GGA-PBE run on HfPtSi (space group Pnma) (remark: doubtful: it includes the strain energy of another functional's geometry) finished: E_form = -1.1 eV per atom
GGA-PBE run on Ti₂AlAs (space group Imm2) finished: E_form = -0.5 eV per atom
r²SCAN run on Zr2Au (space group I4/mmm) finished: E_form = -0.5 eV per atom
GGA-PBEsol run on YInAl₂O₆ (space group R32) finished: E_form = -2.9 eV per atom
MACE-MPA-0 (machine-learned potential) run on FeCo₂NiPd₄ (space group Pm) finished: E_form = 0.0 eV per atom
PBE+D3(BJ) run on TiSnS₄ (space group C2/m), nanosheet, 1 ML finished: E_form = -0.8 eV per atom
GGA-PBEsol run on K₂Ag₂TiTe₄ (space group P4₂/mcm) finished: E_form = -0.7 eV per atom
GGA-PBEsol run on InGa₂AlO₆ (space group Cm) finished: E_form = -2.1 eV per atom
GGA-PBEsol run on NiCuAl2 (space group P4/mmm) finished: E_form = -0.5 eV per atom
BLYP run on HfNbO₄ (space group P2₁/c) (remark: doubtful: it includes the strain energy of another functional's geometry) finished: E_form = -3.1 eV per atom
r2SCAN+D4 run on La₂AgCuSe₄ (space group Pma2) (remark: doubtful: it includes the strain energy of another functional's geometry) finished: E_form = -1.5 eV per atom
BLYP run on ReSTe (space group F-43m) (remark: doubtful: it includes the strain energy of another functional's geometry) finished: E_form = -0.3 eV per atom
BLYP run on Cd₂HgS₂Se (space group P3m1) (remark: doubtful: it includes the strain energy of another functional's geometry) finished: E_form = -0.6 eV per atom
GGA-PBEsol run on Ga₄GeS₈ (space group C2/m) (remark: doubtful: it relaxed to a cell whose proportions differ from the given one's by over 8%) finished: E_form = -0.5 eV per atom
GGA-PBE run on TiMo₃CN (space group Imm2) (remark: doubtful: it includes the strain energy of another functional's geometry) finished: E_form = -0.5 eV per atom
PW91 run on CoPtGeSi (space group Pmn2₁) (remark: doubtful: it includes the strain energy of another functional's geometry) finished: E_form = -0.4 eV per atom
PET-OMat-S (machine-learned potential) run on Fe₂Co₂NiPt₃ (space group I4mm) finished: E_form = -0.1 eV per atom
r²SCAN run on Sn2S3Se (space group P21/m) (remark: doubtful: it includes the strain energy of another functional's geometry) finished: E_form = -0.5 eV per atom
SCAN run on ordered NbSe₁.₅Te₀.₅ (space group P3m1) (remark: doubtful: it includes the strain energy of another functional's geometry) finished: E_form = -0.8 eV per atom
MACE-MPA-0 (machine-learned potential) run on ScInO₃ (space group R3c) finished: E_form = -2.7 eV per atom
GGA-PBEsol run on Ti₄PdPt₃SnSi₃ (space group R3m) finished: E_form = -0.9 eV per atom
GGA-PBE run on NiTi2 (space group Fm-3m) finished: E_form = 0.0 eV per atom; vs measured: NiTi2 (Fd-3m): formation enthalpy -83.68 kJ/mol (298 K)
GGA-PBEsol run on InGaB₆N₄P₄ (space group Cm) finished: E_form = -0.1 eV per atom
r²SCAN run on InGa2Al3N6 (space group P31m) finished: E_form = -1.0 eV per atom